Computed values

When Au2In2Sb (space group P-3m1) (-2% biaxial strain in the (0001) plane) is calculated with DFT (r2SCAN), the average volume per atom is 23.9 Å³ per atom.

When Au4Mn2Li3 (space group C2/m) is calculated with PBEsol+DMFT, the largest long-lived d-shell local moment in the paramagnetic state is 3.792 μ_B and the largest instantaneous d-electron local moment is 3.879 μ_B.

We ran SevenNet-l3i5 (machine-learned potential) on Pd2Sn3 (space group No. 194) and found that its B0 is 78 GPa.

When Cu2AuGaSe4 (space group No. 121) (+1% (100) biaxial strain) is calculated with DFT (r2SCAN), the lattice parameter c is 11.16 Å, the ρ is 6.615 g/cm^3, the average nearest-neighbor distance ⟨dNN⟩ is 2.412 Å, the shortest Au–neighbor distance in the first coordination shell is 2.554 Å, the longest Au bond length in the first coordination shell is 2.554 Å and the out-of-plane strain ε⊥ for the (100) orientation is -1.716 %.

We ran DFT (r2SCAN) on MgZnO2 (space group C2/m) (at 16 GPa) and found that its hole effective mass (harmonic mean over directions) is 1.046 m0.

We ran DFT (r2SCAN) on Sr6AlGaO2 (space group No. 123) (P4/mmm ordering, 67% unlike pairs) and found that its density of electronic states g(E) within roughly 0.4 eV on either side of the Fermi level is 0.664 states/eV per atom and its configurational energy (Fm-3m ordering taken as zero) is -0.204 meV/atom.

When YCo2NiGa4 (space group R-3m) is calculated with OFR2, the density of electronic states g(E) within roughly 0.2 eV on either side of the Fermi level is 0.556 states/eV per atom.

We ran DFT (r2SCAN) on HfZrV6Ge4 (space group Amm2) (-1.2% biaxial strain in the (001) plane) and found that its longest V bond length in the first coordination shell is 3.263 Å and its out-of-plane strain ε⊥ for the (001) orientation is 0.832 %.

We ran DFT (r2SCAN) on Cu7Pb (space group Fm-3m) and found that its B0 is 128 GPa.

When ordered Zr0.5Ti0.5O2 (space group No. 47) is calculated with DFT (r2SCAN), the hole effective mass (harmonic mean over directions) is 2.207 m0.

When zirconium germanate (space group No. 166) is calculated with DFT (r2SCAN), the hole effective mass (harmonic mean over directions) is 0.972 m0.

When YSc2Si4 (space group No. 71) is calculated with DFT (PBEsol), the B0 is 106 GPa.

When V4InAlC2 (space group P-6m2) (at 6 GPa) is calculated with PBEsol+DMFT, the largest long-lived d-shell local moment in the paramagnetic state is 0.171 μ_B, the largest instantaneous d-electron local moment is 1.805 μ_B and the quasiparticle mass enhancement is 1.215.

We ran MACE-MPA-0 (machine-learned potential) on CdHg3STe3 (space group No. 38) (+1% (001) biaxial strain) and found that its average volume per atom is 34.5 Å³ per atom.

We ran DFT (r2SCAN) on MnFe2Co4Pt2 (space group No. 156) (+2% (0001) biaxial strain) and found that its magnetization M is 1.93 μB/atom.

When C6H4F8N2O6 (space group No. 2) (+1.6% (100) biaxial strain) is calculated with rVV10, the calculated band gap is 4.24 eV.